Computed values

With r²SCAN+rVV10, we obtain for BiZrTe2 (space group P21/m) a compression modulus of 30 GPa. Calculations on B18 C5 N17 (space group I-4, no. 82) with PBEsol yield a compression modulus of 382 GPa. With r2SCAN, we obtain for Mg3Os2O8 (space group C2/m) a compression modulus of 141 GPa. Calculations on Al1 Sc1 Y1 (space group Pnma, no. 62) with r2SCAN yield a compression modulus of 64 GPa.